Compound & Case & Functional & Remark & +1/-1 CTL relative to the Al₀.₂₅Ga₀.₇₅N VBM [eV] \\
\hline
an N vacancy near the interface of Si3N4 on the polar faces of Al0.25Ga0.75N & 3.3 Å into the Al0.25Ga0.75N from interface 2, the N face, (000-1), of Al0.25Ga0.75N against Si3N4, at a site bonded to 1 Al + 3 Ga & TASK & one site in one model; the same calculation in HSE06 missed its lab check & 2.64 \\